First-principles data

crystal  symmetry  case  method  remark  result
amorphous In-Ga oxide (In:Ga = 2:1)  -  O atom (bonded to 1 In and 2 Ga; 3.43 Å from the defect) at an O vacancy holding two H (charge +2; as one H on metal and a hydroxyl; the missing O was bonded to 2 In and 2 Ga; nearest metals Ga at 1.8 Å, Ga at 1.9 Å, In at 2.7 Å, In at 3.2 Å and Ga at 3.5 Å)  LAK on r2SCAN geometries  such values missed their lab check; a learned potential made the glass; includes a lasting rearrangement of the glass  ¹⁷O NMR quadrupolar coupling parameter C_Q 5.09 MHz
adsorbate-free Cu(111)  -  C atom (in C2H6Al; bonded to 3 H and Al; one of 2 alike) of the adsorbed product of the step AlHMe2 → AlMe2* + H*, coverage 1.14 per nm²  RPBE ΔSCF on r2SCAN+rVV10 geometries  its lab check passed, but had no case like this; the product may have lower forms  EB(C 1s) (EF = 0, calibrated to one experimental line) 283.11 eV
WN (tungsten mononitride)  Pm-3m, No. 221  interstitial B atom (B(i)), most stable site, B next to 6 W, B taken from B2H6 with release of H2  PBEsol on rescaled r2SCAN geometries  not checked against measurements  solution energy without ZPE correction -0.16 eV; impurity solution energy after r2SCAN zero-point correction -0.45 eV
(111) surface of CoSi2, terminated by a Si-Co-Si trilayer and initially bare, after adsorbing 16.4 S per square nanometre  -  1.10 nm² cell  RPBE//r2SCAN+rVV10  a rebuilt layer, which a real surface needn't reach  work function 5.14 eV; work function shift with respect to the unmodified surface 0.09 eV
α-quartz SiO2(10-10) with 7.6 vicinal silanols per nm²  -  etch step (*O)Si(OH)3 + H2O(g) → *OH + Si(OH)4(g) (H2O breaking the last Si-O back bond; once the site has reacted with 2 H2O), 1.31 nm² cell  RPBE//r2SCAN+rVV10  r2SCAN+rVV10 missed its lab check on barriers  Ea (from the adsorbed state) 1.47 eV; barrier height relative to the separated reactants 1.11 eV; reverse barrier from the adsorbed products 1.23 eV; effective barrier (largest energy rise from an earlier to a later state along the pathway, including desorption) 1.47 eV
intermediate formed when Mo(CH2CHCH2)4 undergoes gas-phase ligand exchange with BH3 to yield MoH(CH2CHCH2)3 and BH2CH2CHCH2  -  singlet, with both the old and the new bonds  ωB97M-V//ωB97X-D3(BJ)  not checked against measurements  enthalpy relative to the separated reactants at 298 K -76.8 kJ mol⁻¹
an extra P atom in amorphous Ta4N5  -  relaxed from the largest voids, mean over sites  r2SCAN  this method missed its lab check; a learned potential made the glass; some hops don't start from their lowest state; some hops end in hardly any well; an estimate, as the glass settled further at some sites; single hops understate the barrier to diffusion  solution energy at the saddle point of the lowest-barrier hop, relative to bulk P 1.98 eV
SnF4(001)  -  reaction Sn(HCOO)2* + 2 F* → Sn vacancy + SnF2(HCOO)2(g) at a top Sn atom (originally bonded to 6 F), 1.65 nm² cell  rev-vdW-DF2//r2SCAN+rVV10  not checked against measurements  energy to desorb the etch product 2.83 eV
the reaction Ir(Me-amd)(CO)2* → Ir(CH3NC(CH3)NCH2)(CO)2* + H* on Ir(111) precovered with 7.4 O per nm²  -  1.61 nm² cell, Me-amd: N,N'-dimethylacetamidinate  rev-vdW-DF2  -  transition-state C–H bond length for the bond being broken 2.11 Å; magnitude of the TS imaginary frequency with the slab atoms held fixed 69 cm^-1; net Bader charge of the adsorbate at the transition state 0.35 e; ZPE correction to Ea,fwd -0.19 eV
[CeF2(H2O)6]²⁺ + e⁻ ⇌ [CeF2(H2O)6]⁺ couple (aq)  -  -  PBE0-D3(BJ)/SMD//B3LYP-D4 with 12 explicit outer waters  the method's mean absolute error on like measurements is 0.19 V  standard half-cell reduction potential versus SHE 1.72 V
otherwise clean Si0.25Ge0.75(001)-2×1  -  band of the bend of SiH bonded to two Ge and Si (the lower in wavenumber of 2 such; one mode per cell) at the reacting site before the step Cl* + H* → HCl(g) (at neighbouring atoms of two dimers in one row (Si-Cl and Si-H)), 2.5 nm² cell  rev-vdW-DF2  not checked against measurements  IR intensity per cell with the field normal to the surface 0.0 km/mol
Al2O3-covered Si(001)  -  Al atom (bonded to 5 O at 1.77 to 2.04 Å; 2.6 Å from the defect's centre; 2.0 Å into the amorphous Al2O3 from the interface) at an O vacancy with added 2 H (charge 0; 0.2 Å into the Si from the interface) in a stack  HSE06  one small model of the interface; includes a wider rearrangement of the stack  ground-state intrinsic atomic orbital (IAO) charge on the aluminum atom 1.32 e